Simulation summary

crystal & case & method & remark & result \\
\hline
O replacing N near the interface of a SiO$_{2}$ overlayer on Si$_{3}$N$_{4}$ & at a depth of 0.5 Å in amorphous Si$_{3}$N$_{4}$ from interface 2, 3-fold coordinated by Si & hybrid DFT (HSE06) & one site in one model; this method missed its lab check & vertical level above valence band of amorphous Si3N4 (charge 0 to -1) 3.81 eV; relaxation energy after the vertical transition (charge 0 to -1) 1.16 eV; vertical level above valence band of amorphous Si3N4 (charge -1 to 0) 1.39 eV; relaxation energy after the vertical transition (charge -1 to 0) 1.26 eV; mass-weighted displacement ΔQ between the charge states (0/-1) 2.8 amu^½ Å \\
N vacancy near the amorphous Al$_{2}$O$_{3}$/amorphous Si$_{3}$N$_{4}$ interface & at a depth of 4.1 Å in amorphous Si$_{3}$N$_{4}$ from interface 2, 2-fold coordinated by Si & hybrid DFT (HSE06) & one site in one model; a metastable level; the glass itself may hold the carrier; its rebonding leaves an atom further out short of a bond; this method missed its lab check & vertical level above valence band of amorphous Si3N4 (charge +2 to +1) 1.51 eV; relaxation energy after the vertical transition (charge +2 to +1) 1.47 eV; mass-weighted displacement ΔQ between the charge states (+2/+1) 3.0 amu^½ Å \\